transition-state theory on HSE06-D3(BJ)//r2SCAN+rVV10 run on amorphous Si3N4 surface with 4.3 NH2 nm⁻² and 4.3 NH nm⁻², reaction N-H* + HfCp2Me2 → N-Hf(C5H5)Me2* + CpH (HfCp2Me2 = bis(cyclopentadienyl)dimethylhafnium), 1.16 nm² slab cell, gas phase at 10 Pa (remark: r2SCAN+rVV10 missed its lab check on sticking probabilities; an approximate top, which may be no true saddle; its edge-sharing tetrahedra may be unusually reactive; one patch of a glass that a learned potential made; the slab has a lower form; with estimated vibrations) finished: log10 of the first-order rate constant for reaction of the adsorbed species, in s⁻¹, at 250 °C = -5.7
transition-state theory on optB88-vdW//r2SCAN+rVV10 run on amorphous SiO2 with 4.1×10¹⁴ OH/cm², reaction O-H* + Mo(cht)(CO)3 → O-Mo(CO)3(cht·H)* (Mo(cht)(CO)3 = tricarbonyl(cycloheptatriene)molybdenum) at a full inhibitor layer of acetic acid (bound by AcOH + OH* → C2H3O2* + H2O; 3.4 per nm²), 1.45 nm² slab cell, gas phase at 10 Pa (remark: not checked against measurements; one patch of a glass that a learned potential made; the slab has a lower form; with estimated vibrations) finished: log10 of the first-order rate constant for reaction of the adsorbed species, in s⁻¹, at 250 °C = -4.3